First-principles data

| compound | space group | case | functional | theoretical band gap [eV] |
|---|---|---|---|---|
| Hf8Ag2CuNi | I4/mmm | - | MS-B86bl | 0.00 |
| orthorhombic zinc metagermanate (ZnGeO3) | Amm2, orthorhombic | - | DFT (PBEsol) | 1.38 |
| tetragonal Ga2 Hf1 Pd1 | P4/mmm, tetragonal | - | HISS | 0.00 |
| monoclinic Al1 Ga2 P2 Sb1 | Cm, monoclinic | +1% equibiaxial strain in (100) | TPSSh | 1.41 |